Computed values

DFT (LDA) run on CuPd5P2As2 (Fmm2) (remark: doubtful: it includes the strain energy of another functional's geometry) finished: energy of mixing from Cu3PAs and Pd3PAs in the Pmm2 structure = 13.77 meV/atom